Crystal; System; Functional; Remark; Segregation energy from its most stable site in bulk Ru (negative if bound) (most stable site) [eV]
N at the Σ7 (21-30)[0001] symmetric tilt grain boundary in hcp Ru; 1.64 solute atoms per nm²; r²SCAN; this method missed its lab check; -1.74